Calculations on C-doped GaSb (F-43m, 5.5×10²⁰ cm⁻³, 3.12% of Sb sites substituted) (neutral dopant repeated periodically, cell clamped at the dopant-free r2SCAN+rVV10 lattice, SO coupling ignored) with LAK on r²SCAN geometries (remark: not checked against measurements) yield an undoped-host L-valley offset EL − Ec of 0.126 eV and an EΔ − E_CBM (undoped, valley at k = 0.81 kX) of 0.455 eV.
Calculations on Cd-doped SiGe (F-43m, 6.25% of Ge sites substituted, 1.5×10²¹ cm⁻³) (ordered alloy, periodically repeated neutral dopants, lattice constants fixed at the undoped r2SCAN values, no SOC) with r2SCAN meta-GGA (remark: not checked against measurements) yield an undoped-host L-valley offset EL − Ec of 0.421 eV.
With r2SCAN meta-GGA, we obtain for Y-doped GaAs (F-43m, 6.25% of Ga sites substituted, 1.4×10²¹ cm⁻³) (without spin-orbit coupling, periodic arrangement of neutral dopant atoms, undoped bulk r2SCAN cell dimensions) (remark: not checked against measurements) an undoped-host L-valley offset EL − Ec of 0.411 eV and a Δ(EL − Ec) of the L conduction valley on doping of -0.069 eV.